Computed values

- F-43m AlAs host with silicon incorporated at 1.56% of the arsenic lattice positions (3.4×10²⁰ cm⁻³), neutral dopants in a periodic supercell, undoped r2SCAN lattice parameters, without SOC: LAK on r2SCAN geometries (remark: not checked against measurements; its carriers are neither clearly free nor bound; the valence band edge is ill-defined) shift caused by doping in the lowest of the levels split from the top of the valence band -0.203 eV, lowest-sublevel spectral weight of the split valence band edge E$_{v}$ 25 %, shift caused by doping in the second lowest of the levels split from the top of the valence band 0.127 eV, spectral weight carried by the second-lowest component of the split valence band maximum 74 %
- monoclinic hafnium(IV) oxide (space group P2$_{1}$/c, No. 14), barium-on-hafnium substitution paired with a carbon-on-oxygen substitution, charge +1, spin 1/2, on the O site with 3 Hf at a mean 2.08 Å, about C1 symmetry, nucleus: Ba with 8 O at 2.37 to 3.33 Å, part of the defect, 3.08 Å from the atom with the most spin: HSE (remark: this charge is never the stable one) Ba-137 NQCC 179 MHz, EFG asymmetry (V$_{xx}$ − V$_{yy}$)/V$_{zz}$ 0.61, site spin magnetisation (Voronoi-cell integration) 0.009 electrons, integrated p spin density inside the atomic PAW sphere 0.003 electrons, N$_{d}$↑ − N$_{d}$↓ in the atom's PAW sphere 0.004 electrons
- interstitial H near the a-Al$_{2}$O$_{3}$/a-Si$_{3}$N$_{4}$ interface, within amorphous Si$_{3}$N$_{4}$, 2.3 Å off interface 2, attached to 1 N in charge state q = +1, to 1 Al and 1 Si in charge state q = -1: HISS (remark: one site in one model; the H stays a proton, with its electrons on the stack's own atoms; its depth differs with its charge; the same calculation in HSE06 missed its lab check) Hubbard U of the defect level, U_eff, with q = 0 as the middle charge state -3.78 eV
- GaN with 8.33% cation-site In doping in the layered-hexagonal (h-BN-type) phase, layers held planar, in-plane lattice fixed to that of wurtzite (0001) at +3% biaxial strain, one Ga$_{44}$In$_{4}$N$_{48}$ special quasirandom structure: r2SCAN+rVV10 volume per cation 22.75 Å³, c/a 1.458, σ$_{∥}$ (mean in-plane stress, tensile positive) -4.0 GPa
- tetragonal Ti$_{2}$N (dititanium nitride) (space group P4$_{2}$/mnm, No. 136), interstitial chlorine diffusion, Cl substituting for N and displacing it when at rest, top saddle along the 3D diffusion path, Cl bonded to 6 Ti, host N shifted off ideal lattice positions: r²SCAN shortest chlorine-titanium distance 2.23 angstrom, d(Cl–V_N) with the vacancy at the nearest ideal N site 0.03 angstrom
- amorphous In-Zn mixed oxide with a molar In-to-Zn ratio of 1:5, O atom (neighbours In at 2.01 Å (which has 4 O), Zn at 2.01 Å (4 O), Zn at 2.12 Å (4 O), Zn at 2.27 Å (4 O); 2.29 Å from the defect) at an O vacancy (charge 0; the missing O was bonded to 1 In and 3 Zn; nearest metals Zn at 1.7 Å, Zn at 1.9 Å, Zn at 2.0 Å, In at 2.6 Å and Zn at 3.1 Å): HSE06 ΔSCF on r2SCAN geometries (remark: not checked against measurements; a learned potential made the glass; it may ionize in a larger cell) O 1s binding energy relative to the average for oxygen in the defect-free film -0.37 eV
- substitutional Mg_Hf defect at the (100) 180° domain wall of Pca2_1 HfO$_{2}$, opposite tetragonal pattern on the two sides of the wall, polar layers matched, in the -2 charge state, at (0, 0, 0) of the non-polar parent cell, 51 Å² wall area per defect: r2SCAN on r2SCAN+rVV10 geometries (remark: not checked against measurements; uncorrected for its images' field, which can attract the wall) energy of attraction between the defect and the domain wall (negative if they repel) 0.293 eV, magnitude of ΔE between the domains on either side of the wall 0.002 eV
- 4H-carborundum, copper-on-silicon substitution, 4H, hexagonal Si site, charge state -2, 1 unpaired electron: r2SCAN + T-matrix (remark: not checked against measurements; the defect's scattering is probably a little low; a charged defect's resonance can depend on the cell's size; leaves out scattering by the defect's spin or reorientation; rough, as its electronic state depends on the k-points; sensitive to a small gap between the defect's levels) lowest resonance frequency in phonon scattering from the phase shifts, including broad resonances 4.5 THz
- 2×1-reconstructed Si(100) slab with both atoms of every dimer singly H-terminated, O atom (in C6H14O3V; bonded to C and V; one of 2 alike) of the adsorbed product of the step Si-H* + VO(OiPr)3 → Si-VO(OiPr)2* + iPrOH, adsorbate coverage of 0.85 per nm²: PBEsol ΔSCF on r2SCAN+rVV10 geometries (remark: its lab check passed, but had no case like this; the product may have lower forms; less sure, as electrons probably drifted into a level that the hole pulls down) O 1s BE (vs. E$_{vac}$ of the adsorbate-free surface, one-point calibration to experiment) 536.30 eV
- Si-O bond-breaking step in wet etching of low-k SiCOH (modeled by the Si(CH$_{3}$)F$_{2}$-OSiH$_{3}$ cluster) by aqueous HF$_{2}$⁻, microsolvated by 3 extra waters, 1 mol/L etchant, associative route: LC-ωPBE-D3(BJ)/SMD//B3LYP-D4 (remark: this method missed its lab check) complexation free energy at 25 °C (reactant complex minus separated reactants) 32.9 kJ mol⁻¹, Gibbs free energy of the first transition state (Si-F bond formation) relative to the separated reactants at 25 °C 46.0 kJ mol⁻¹, ΔG(INT1, adduct) at 25 °C relative to separated reactants 29.4 kJ mol⁻¹, relative free energy at 25 °C of the adduct formed as the second intermediate, with the sum of the isolated reactants set to zero 42.2 kJ mol⁻¹, Gibbs free energy change from the separated reactants to the product complex at 25 °C 19.3 kJ mol⁻¹
- hexagonal lanthanum sesquioxide, germanium-on-lanthanum substitution paired with a silicon-on-lanthanum substitution, charge +1, spin 1/2, about C1 symmetry, nucleus: La with 7 O at 2.31 to 3.01 Å, 4.88 Å from the atom with the most spin: DD-PBE0 on HSE06 geometries (remark: this charge is never the stable one; the isotropic part lacks core polarization) ¹³⁹La Fermi contact hyperfine coupling 13.2 MHz, anisotropic ¹³⁹La hyperfine coupling constant b (A∥ = a + 2b) 2.45 MHz
- a single Zn adatom on monolayer MoSe2: r2SCAN+rVV10 nearest Se neighbor distance in the transition-state geometry of the most favorable hop 3.35 angstrom, adatom z coordinate at the saddle point of the easiest hop, with the clean surface's topmost atom at z = 0 2.87 angstrom, Bader charge at the saddle point of the lowest-barrier hop 0.06 e, absolute Hirshfeld spin moment of the adatom at the saddle point of the easiest hop 0.00 Bohr magnetons
- amorphous Ga-Zn mixed oxide with a molar Ga-to-Zn ratio of 5:1, O atom (neighbours Ga at 1.83 Å (which has 4 O), Ga at 1.83 Å (4 O), Ga at 1.98 Å (5 O)), quenched structure 7, no defects, broadening of 1 eV, energy axis shifted so the ZnO peak matches experiment: r2SCAN with half a core hole (remark: not checked against measurements; a learned potential made the glass) O K-edge XANES peak height (absolute cross section, peak 1 of 3) 1.02 Mb, cross section at the 2nd of 3 maxima in the O K-edge NEXAFS 1.01 Mb, O K-edge XAS peak height (absolute cross section, 3rd of 3 peaks) 0.48 Mb
- O diffusion along the Σ7 (111) twist grain boundary in fcc Cu: r²SCAN (remark: this method missed its lab check) diffusion barrier of interstitial O along [3-2-1] 0.90 eV, diffusion barrier of interstitial O along [14-5] 0.90 eV
- (0001) face of alpha-phase Al$_{2}$O$_{3}$, hydroxylated to 5.1 terminally bound and 5.1 bridge-bonded OH per nm², surface O atom (bonded to 3 Al; accepting an H bond from N; 2.4 Å below the adsorbate-free surface's top heavy atom) beside reacted NH3 (turned into NH4 (with H from the slab, with no bond to the surface)), adsorbate coverage of 0.73 per nm²: r2SCAN on r2SCAN+rVV10 geometries (remark: other products may be lower) initial-state Bader charge of O (no core hole) -1.66 e, Q$_{Bader}$ of O (final state, incl. core-hole charge) -0.93 e
- cubic ZnTe (zinc telluride) (space group F-43m, No. 216), aluminum-on-zinc substitution paired with a nitrogen-on-tellurium substitution, charge 0, C3v symmetry, local vibrational mode: the 2nd highest of 4 found about its light atoms, 2-fold degenerate: r²SCAN (remark: further local modes may be missing) harmonic vibrational frequency 447 cm⁻¹, harmonic frequency calculated in the 64-atom host supercell with one k-point 449 cm⁻¹, ν̃_harm (¹⁴N → ¹⁵N at the defect's N) 433 cm⁻¹
- interstitial H near the interface of amorphous Al2O3 on amorphous SiO2, 3.6 Å into the amorphous SiO2 from interface 1, bonded to 1 O at charge +1, bonded to 1 Si at charge -1: HSE (remark: one site in one model) integrated spin density in charge state 0 1 Bohr magnetons, intrinsic atomic orbital (IAO) partial charge of H in charge state 0 0.01 e, largest local magnetic moment by Hirshfeld analysis, on H, charge state 0 0.86 Bohr magnetons
- cubic gallium monoarsenide, oxygen-on-arsenic substitution paired with a tellurium-on-arsenic substitution, charge +1, spin 1/2, about C1 symmetry, nucleus: Te with 4 Ga at 2.67 to 2.74 Å, part of the defect, 4.58 Å from the atom with the most spin: HSE (remark: this charge is never the stable one; the isotropic part lacks core polarization; in a test radical the isotropic part was over 25% off the all-electron value) smallest-magnitude principal value of the ¹²⁵Te hyperfine tensor 4.11 MHz, tellurium-125 hyperfine principal value, middle by magnitude 6.30 MHz, ¹²⁵Te hyperfine tensor eigenvalue largest in magnitude -20.6 MHz
- bilayer of HfSSe (S-Hf-Se from the bottom) in AbC AbC stacking, stacking notation starts at the bottom, capitals mark anions: r2SCAN+rVV10 (remark: not checked against measurements) valence-band maximum (VBM) at Γ vs. vacuum above the slab -6.149 eV, contribution of layer 1 from the bottom to the valence band maximum 24 %, contribution of layer 2 from the bottom to the valence band maximum 76 %, CBM energy at the M point referenced to the top-surface vacuum level -5.079 eV, contribution of layer 1 from the bottom to the conduction band minimum 68 %, contribution of layer 2 from the bottom to the conduction band minimum 32 %
- Mo_1 on clean InAs(110): r2SCAN+rVV10 (remark: functionals disagree on its spin) nearest As neighbor distance in the transition-state geometry of the most favorable hop 2.48 angstrom, adatom z coordinate at the saddle point of the easiest hop, with the clean surface's topmost atom at z = 0 0.17 angstrom, Bader charge at the saddle point of the lowest-barrier hop 0.38 e, absolute Hirshfeld spin moment of the adatom at the saddle point of the easiest hop 3.67 Bohr magnetons
- C (space group Fd-3m), interstitial C next to interstitial C, charge -1, C1 symmetry, local vibrational mode: the 8th highest of 9 found about its light atoms, mostly of atoms other than the defect's C and C: r²SCAN harmonic vibrational frequency 1406 cm⁻¹, wavenumber ν̃ in the harmonic approximation with both defect C atoms labelled with C-13 instead of C-12 1400 cm⁻¹
- TiO2 (space group P42/mnm), rutile-type structure, in shear on (001) along [010], other stresses relaxed: r²SCAN minimum phonon frequency over q-points commensurate with a small supercell at a shear strain of 1.4% (excluding acoustic modes at Γ, imaginary given as negative) 1.49 THz
- amorphous In-Ga-Zn oxide (In:Ga:Zn = 2:3:1), Zn atom (bonded to 5 O; 3.60 Å from the defect) at an O vacancy holding one H (charge +1; as H on metal; the missing O was bonded to 1 In and 2 Ga; nearest metals Ga at 1.6 Å, In at 2.5 Å, Ga at 2.8 Å, Ga at 2.8 Å and In at 3.2 Å): r²SCAN (remark: not checked against measurements; a learned potential made the glass; includes a lasting rearrangement of the glass; without the cell's charged background, about 0.2 eV higher per unit of positive charge; with the core hole its sign may differ) Zn 1s BE shift (initial state only) vs. mean Zn BE of the defect-free film 0.21 eV, initial-state zinc 1s core-electron binding energy minus that of the same atom without the defect 0.09 eV
- Ru(dmbd)(CO)$_{3}$/O$_{2}$ thermal ALD process for Ru on Ru(10-15), doses: 10 Pa for 2 s then 100 Pa for 10 s, with 5 s purges, dmbd: 2,3-dimethylbutadiene: a mean-field microkinetic model on RPBE//rev-vdW-DF2 (worse than guessing on published processes) (remark: this model missed its lab check; every site acts as a step edge in the model; the precursor already loosens a ligand as it lands; the model has no sink for the precursor's carbon, so any that stays limits growth; saturation is unsure, as dense layers rebuild the surface; unlimited, CVD-like growth from an endless supply of gas) net growth per cycle (GPC) of Ru at 200 °C 160 atoms/nm²